Li2SrAsH [Cmcm], (100) surface, 6.3 Å film by SCAN → valence band maximum below the vacuum level 4.02 eV
CsCl-type potassium fluoride by WC → ΔE_f -2.77 eV/atom; vs experiment: KF (Fm-3m): formation enthalpy = -134.5 kcal/mol, or -2.916 eV/atom (298 K)
Ca₄PdIn [C2/c], (100) face, 8.5 Å thick film by DFT (PBEsol) → vacuum work function 2.53 eV
Rh₂In₅ [C2/m], (001) face, 14.3 Å thick film by DFT (r2SCAN) → vacuum work function 4.06 eV
Nb3V3Pt2 [R32] by hybrid DFT (HSE06) (remark: doubtful: it includes the strain energy of another functional's geometry) → ΔE_f -0.47 eV/atom
Y6MnAs2 [P-62m], (10-10) surface, 20.2 Å film by DFT (PBEsol) → density of electronic states g(E) within roughly 0.2 eV on either side of the Fermi level 0.882 states/eV per atom, near-E_F spin polarization 12.52 %, maximum spin magnetic moment on a single atom 2.082 μB
WSnS₂Se₂, two-dimensional crystal by DFT (LDA) (remark: doubtful) → vacuum work function 5.90 eV
Ti7Al [Fm-3m], neutral Al vacancy, 32-atom cell, Al-rich by hybrid DFT (HSE06) (remark: doubtful: it includes the strain energy of another functional's geometry) → energy of formation 3.89 eV